Computed values

We ran HSE06 on Y2TiIn2 (space group #71) (with the lattice vectors of Y2ScIn2) and found that its calculated band gap is 0.00 eV.
When InSiS3 (space group P-31m) is calculated with vdW-DF3-opt2, the calculated band gap is 1.02 eV.
We ran r²SCAN on Na2LiAg3C6 (space group #155) (+1.5% uniaxial deformation along [11-20]) and found that its calculated band gap is 2.24 eV.
When Hf3N2O3 (space group #63) is calculated with vdW-DF3-opt1, the calculated band gap is 3.31 eV.